Task: estimate the HSE06 hybrid DFT result for a vacancy–Cd defect pair (v_P–Cd_Ga) in 3C-gallium(III) phosphide (charge +1, spin 1/2, about Cs symmetry, nucleus: Ga with 4 P at 2.36 to 2.39 Å, 3.68 Å from the atom with the most spin, mean of 2 alike, the lower in isotropic coupling's size of 2 such) (remark: this charge is never the stable one).
Answer: N↑ − N↓ in the atom's Voronoi cell 0.006 electrons, Ns↑ − Ns↓ in the atom's PAW sphere 0.001 electrons, site-projected net spin of p character (PAW sphere) 0.004 electrons and integrated d spin density inside the atomic PAW sphere 0.002 electrons

Q: What does HSE06 hybrid DFT give for P on Si's site next to a vacancy of Hf in HfSiO4 [I41/amd] (charge 0, spin 1/2, about C1 symmetry, nucleus: Hf with 8 O at 2.10 to 2.27 Å, 4.55 Å from the atom with the most spin) (remark: this charge is never the stable one)?
A: The N↑ − N↓ in the atom's Voronoi cell is -0.001 electrons and the integrated d spin density inside the atomic PAW sphere is -0.001 electrons.

Q: What does HSE06 hybrid DFT give for Sr on Hf's site next to Y on Hf's site in HfZrO4 [Pc] (polar orthorhombic phase, Hf and Zr in alternate (001) planes, charge 0, spin 1/2, about C1 symmetry, nucleus: Hf with 7 O at 1.96 to 2.25 Å, 3.14 Å from the atom with the most spin) (remark: a lower, rearranged state exists)?
A: The N↑ − N↓ in the atom's Voronoi cell is -0.005 electrons and the integrated d spin density inside the atomic PAW sphere is -0.004 electrons.

Task: estimate the HSE06 hybrid DFT result for a Mg–Ge defect pair (Mg_Si–Ge_Si) in quartz (silicon dioxide) [P3_221] (charge -1, spin 1/2, about C1 symmetry, nucleus: Si with 4 O at 1.61 to 1.63 Å, 3.76 Å from the atom with the most spin) (remark: HSE06, which gave the structure, may spread the hole too far).
Answer: N↑ − N↓ in the atom's Voronoi cell 0.000 electrons, Ns↑ − Ns↓ in the atom's PAW sphere -0.002 electrons, site-projected net spin of p character (PAW sphere) -0.003 electrons and integrated d spin density inside the atomic PAW sphere 0.004 electrons

Q: What does HSE06 hybrid DFT give for a substitutional Mn impurity at the Si site (Mn_Si) in β-silicon carbide (3C polytype, charge 0, spin 3/2, about Cs symmetry, nucleus: Si with 4 C at 1.88 to 1.89 Å, 3.09 Å from the atom with the most spin, mean of 2 alike, the lower in isotropic coupling's size of 2 such)?
A: The N↑ − N↓ in the atom's Voronoi cell is 0.008 electrons, the Ns↑ − Ns↓ in the atom's PAW sphere is 0.004 electrons, the site-projected net spin of p character (PAW sphere) is 0.006 electrons and the integrated d spin density inside the atomic PAW sphere is -0.003 electrons.

Q: What does PBEsol on HSE06 geometries give for vanadium (V, which isn't a vacancy) on Si's site in β-Si3N4 [P63/m] (charge 0, spin 1/2, about Cs symmetry, nucleus: V with 4 N at 1.84 to 1.87 Å, part of the defect and with the most spin)?
A: The N↑ − N↓ in the atom's Voronoi cell is 0.905 electrons.

Task: estimate the HSE06 hybrid DFT result for a H–Sr defect pair (H_i–Sr_Hf) in monoclinic hafnia [P2_1/c] (charge 0, spin 1/2, about C1 symmetry, nucleus: Hf with 7 O at 2.03 to 2.28 Å, 3.91 Å from the atom with the most spin) (remark: this charge is never the stable one).
Answer: N↑ − N↓ in the atom's Voronoi cell 0.006 electrons, site-projected net spin of p character (PAW sphere) 0.002 electrons and integrated d spin density inside the atomic PAW sphere 0.004 electrons

Task: estimate the r²SCAN on HSE06 geometries result for a substitutional Co impurity at the Sn site (Co_Sn) in cassiterite (stannic oxide) (charge 0, spin 1/2, about D2h symmetry, nucleus: Sn with 6 O at 2.06 to 2.07 Å, 5.74 Å from the atom with the most spin, mean of 8 alike).
Answer: N↑ − N↓ in the atom's Voronoi cell 0.000 electrons

Task: estimate the DD-PBE0 on HSE06 geometries result for a Zn–Pt defect pair (Zn_Si–Pt_Si) in diamond cubic silicon [Fd-3m] (charge -1, spin 1/2, about Cs symmetry, nucleus: Pt with 3 Si at 2.32 to 2.34 Å and 1 Zn at 2.54 Å, part of the defect and with the most spin) (remark: sensitive to the k-mesh).
Answer: N↑ − N↓ in the atom's Voronoi cell 0.205 electrons

Task: estimate the HSE06 hybrid DFT result for a Si–O defect pair (Si_Ga–O_As) in zinc-blende gallium(III) arsenide (charge +1, spin 1/2, about C1 symmetry, nucleus: Ga with 4 As at 2.45 to 2.46 Å, 4.08 Å from the atom with the most spin) (remark: this charge is never the stable one).
Answer: N↑ − N↓ in the atom's Voronoi cell 0.024 electrons, Ns↑ − Ns↓ in the atom's PAW sphere 0.007 electrons, site-projected net spin of p character (PAW sphere) 0.010 electrons and integrated d spin density inside the atomic PAW sphere 0.003 electrons

Task: estimate the PBEsol on HSE06 geometries result for a substitutional vanadium impurity at the Si site in zinc-blende Si0.5Ge0.5 (an ordered alloy, charge -1, spin 1, about Td symmetry, nucleus: Si with 4 Ge at 2.39 to 2.40 Å, 7.87 Å from the atom with the most spin, mean of 12 alike).
Answer: N↑ − N↓ in the atom's Voronoi cell -0.002 electrons

Q: What does r²SCAN on HSE06 geometries give for Ni on a lattice site (Ni_C) in carbon (C) [Fd-3m] (charge +1, spin 1/2, about C2v symmetry, nucleus: C with 4 C at 1.47 to 1.55 Å, 2.59 Å from the atom with the most spin, mean of 2 alike)?
A: The N↑ − N↓ in the atom's Voronoi cell is 0.011 electrons.

Task: estimate the PBEsol on HSE06 geometries result for a F–Ca defect pair (F_O–Ca_Zr) in monoclinic zirconium dioxide [P2_1/c] (charge 0, spin 1/2, on the O site with 3 Zr at a mean 2.09 Å, about C1 symmetry, nucleus: Zr with 7 O at 2.05 to 2.30 Å, 4.03 Å from the atom with the most spin) (remark: this charge is never the stable one).
Answer: N↑ − N↓ in the atom's Voronoi cell 0.008 electrons

Task: estimate the r²SCAN on HSE06 geometries result for B on N's site next to Si on B's site in h-BN [P63/mmc] (at the measured lattice, charge 0, spin 1/2, about Cs symmetry, nucleus: Si with 2 N at 1.66 Å and 1 B at 1.76 Å, part of the defect, 1.76 Å from the atom with the most spin).
Answer: N↑ − N↓ in the atom's Voronoi cell 0.113 electrons

Task: estimate the HSE06 hybrid DFT result for a H–Ag defect pair (H_i–Ag_Zn) in wurtzite zinc(II) oxide (charge +1, spin 1/2, about Cs symmetry, nucleus: Zn with 4 O at 1.94 to 2.01 Å, 3.03 Å from the atom with the most spin, mean of 2 alike) (remark: sensitive to the k-mesh).
Answer: N↑ − N↓ in the atom's Voronoi cell 0.006 electrons, Ns↑ − Ns↓ in the atom's PAW sphere -0.002 electrons, site-projected net spin of p character (PAW sphere) -0.001 electrons and integrated d spin density inside the atomic PAW sphere 0.007 electrons

Q: What does HSE06 hybrid DFT give for a Na–B defect pair (Na_Mg–B_Mg) in magnesia (MgO) [Fm-3m] (charge +1, spin 1/2, about C1 symmetry, nucleus: Mg with 6 O at 2.02 to 2.12 Å, 2.11 Å from the atom with the most spin)?
A: The N↑ − N↓ in the atom's Voronoi cell is 0.003 electrons, the Ns↑ − Ns↓ in the atom's PAW sphere is -0.002 electrons, the site-projected net spin of p character (PAW sphere) is 0.001 electrons and the integrated d spin density inside the atomic PAW sphere is 0.002 electrons.

Q: What does PBEsol on HSE06 geometries give for a substitutional Cr impurity at the Si site (Cr_Si) in sinoite (disilicon dinitride oxide) (charge 0, spin 1, about C1 symmetry, nucleus: Cr with 1 O at 1.73 Å and 3 N at 1.82 to 1.84 Å, part of the defect and with the most spin)?
A: The N↑ − N↓ in the atom's Voronoi cell is 1.781 electrons.

Task: estimate the HSE06 hybrid DFT result for a vacancy–N defect pair (v_O–N_O) in hexagonal lanthana [P-3m1] (charge 0, spin 1/2, on the O site with 6 La at a mean 2.73 Å and the O site with 4 La at a mean 2.39 Å, about Cs symmetry, nucleus: La with 6 O at 2.36 to 2.85 Å and 1 N at 2.41 Å, 5.49 Å from the atom with the most spin).
Answer: N↑ − N↓ in the atom's Voronoi cell 0.001 electrons and integrated d spin density inside the atomic PAW sphere 0.001 electrons

Q: What does r²SCAN on HSE06 geometries give for a Si–Ge defect pair (Si_Al–Ge_Al) in sapphire (aluminum oxide) (charge +1, spin 1/2, about C1 symmetry, nucleus: O with 3 Al at 1.85 to 2.00 Å and 1 Ge at 1.87 Å, 1.87 Å from the atom with the most spin) (remark: this charge is never the stable one)?
A: The N↑ − N↓ in the atom's Voronoi cell is 0.082 electrons.

Task: estimate the HSE06 hybrid DFT result for a Si–F defect pair (Si_Ge–F_O) in quartz-type germania (charge 0, spin 1/2, about C1 symmetry, nucleus: Si with 1 F at 1.60 Å and 3 O at 1.60 to 1.62 Å, part of the defect, 3.58 Å from the atom with the most spin) (remark: this charge is never the stable one).
Answer: N↑ − N↓ in the atom's Voronoi cell 0.001 electrons

Task: estimate the DD-PBE0 on HSE06 geometries result for a substitutional Ge impurity at the P site (Ge_P) in zinc-blende indium(III) phosphide (charge 0, spin 1/2, about C1 symmetry, nucleus: P with 4 In at 2.55 to 2.58 Å, 4.13 Å from the atom with the most spin) (remark: sensitive to the k-mesh).
Answer: N↑ − N↓ in the atom's Voronoi cell 0.041 electrons

Task: estimate the DD-PBE0 on HSE06 geometries result for a Zr–Ti defect pair (Zr_Al–Ti_Al) in 2H-aluminum nitride (charge -1, spin 1/2, about Cs symmetry, nucleus: Zr with 5 N at 2.09 to 2.59 Å, part of the defect and with the most spin) (remark: the ground state is unsure).
Answer: N↑ − N↓ in the atom's Voronoi cell 0.420 electrons

Q: What does PBEsol on HSE06 geometries give for N on O's site next to Zn on In's site in bixbyite In2O3 [Ia-3] (charge +1, spin 1/2, on the In site with 6 O at a mean 2.19 Å, about C1 symmetry, nucleus: In with 5 O at 2.12 to 2.24 Å and 1 N at 2.29 Å, 2.29 Å from the atom with the most spin)?
A: The N↑ − N↓ in the atom's Voronoi cell is 0.000 electrons.

Task: estimate the DD-PBE0 on HSE06 geometries result for a vacancy–Y defect pair (v_O–Y_Zr) in zircon (ZrSiO4) (charge 0, spin 1/2, about Cs symmetry, nucleus: Y with 7 O at 2.17 to 2.37 Å, part of the defect, 3.7 Å from the atom with the most spin) (remark: this charge is never the stable one).
Answer: N↑ − N↓ in the atom's Voronoi cell 0.062 electrons